First-principles data

crystal, space group, system, method, remark, result
(010)-oriented double perovskite Ca2NiWO6 surface, -, slab thickness = 11.0 Å, r2SCAN+rVV10, -, γ_surf 1.70 J m-2
In5 Sb3 Sn1 Te1, #1, -, r2SCAN+D3(BJ), -, computed electronic gap between occupied and empty levels 0.089 eV
hexagonal diamond Si, #194, "substitutional W impurity, 1/36 substitution", MS-B86bl, doubtful: it includes the strain energy of another functional's geometry, substitutional energy 4.33 eV
strontium yttrium copper sulfide SrYCuS3, #11, "(010) face, slab thickness = 7.7 Å", HISS, -, computed bandgap 3.21 eV
NiAs-type TiS, -, "Bi substitutional on Ti, 1/18 substitution", r²SCAN, -, "lattice constant a 3.316 Å; length of lattice vector c 6.489 Å; doped-site bond distance d_avg, averaged over the 6 nearest neighbours 2.697 Å; relative change in mean atomic volume 4.224 %"
intermetallic Sc4ZrRh5, #123, "Nb substitutional on Zr, 1/4 substitution", r²SCAN, -, DOS within ~0.4 eV of E_F 0.578 states/eV per atom
K2 Na1 O4 Sb1, #82, -, HSE06, -, electron effective mass m* 0.49 m_e
S7 Se3 Sn3 Zr2, #8, "ultrathin sheet, 1-layer-thick film", HSE06+D3, -, cleaving energy 0.21 J m-2